First-principles data

Experimentally, unstrained PbSeO3 (P21/m) has a band gap of 3.17 eV. We ran r2SCAN+rVV10 on molybdomenite (lead(II) selenite) (under biaxial strain of +1.6% in the (001) plane) and found that its computed smallest direct gap is 3.397 eV.
When monoclinic ordered Ge₀.₅Si₀.₅O₂ (No. 14) (+0.5% [100] uniaxial strain) is calculated with HSE06@PBE, the computed smallest direct gap is 4.686 eV.
When monoclinic ordered Zr₁.₅Ti₀.₅O₃Se (No. 6) is calculated with GW (G0W0@PBE), the computed smallest direct gap is 2.603 eV.
As measured, ZnSe0.5Te0.5 (alloy, F-43m) has a band gap of 2.3 eV. We ran HSEsol on tetragonal ordered ZnSe₀.₅Te₀.₅ (No. 115) and found that its computed smallest direct gap is 1.887 eV.
When tetragonal cesium tetrachloroplatinate(II) (No. 123) is calculated with r2SCAN, the computed smallest direct gap is 2.346 eV.
When LaN (P63mc) (on the lattice of AcN) is calculated with PBEsol, the computed smallest direct gap is 1.561 eV.
When calcite-type gallium orthoborate is calculated with LDA, the computed smallest direct gap is 4.432 eV.
We ran r2SCAN on NaSr2SiI (P4mm) (remark: doubtful: the gap is so narrow that the bands may be crossed or inverted) and found that its computed smallest direct gap is 0.147 eV.